compound; space group; system; theory; remark; result
α-Al2O3; No. 167; (C_Al–Cl_O) defect complex, charge +1, spin 1/2, about C1 symmetry, nucleus: O with 1 C at 1.35 Å and 2 Al at 1.87 to 2.17 Å, 1.35 Å from the atom with the most spin; HSE06; -; net p-electron spin within the atom's projector augmented-wave sphere 0.030 electrons
polar orthorhombic (Pca21) Hf0.5Zr0.5O2 with La on 12.5% of the cation sites and compensating vacancies on 3.12% of the O sites; -; (001) film at 0% biaxial strain, one quasi-random Hf14Zr14La4O62 cell, uniform polarization reversal through the tetragonal structure; HSE06 on r²SCAN+rVV10 geometries; "not checked against measurements; the tetragonal structure is distorted; the reversed state isn't stable"; barrier to reach the tetragonal phase 6.3 meV per formula unit
a-SiO2 with CH3 bonded to surface Si at 4.1 groups/nm²; -; "C atom (in C12H28HfO4; bonded to 3 H and C; one of 8 alike) of reacted Hf(OiPr)4 (split into C9H21HfO3 (on O) and C3H7O (on Si)), coverage 0.34 × 10¹⁴ cm⁻²"; PBEsol ΔSCF on r²SCAN+rVV10 geometries; "not checked against measurements; one small patch, and a learned potential made the glass; other products may be lower"; core-level C 1s binding-energy shift (relative to C bonded to 3 H and C in gaseous Hf(OiPr)4) -0.27 eV
reaction TaH2(NH3)Cp2* → TaH2(NH2)Cp2* + H* on N-terminated ε-TaN(10-11); -; -; RPBE//rev-vdW-DF2; "this method puts whole depositions too far uphill; an adsorbate's ring lies on the surface, and has nearly left its metal"; reaction energy at infinite separation of the adsorbed species -1.21 eV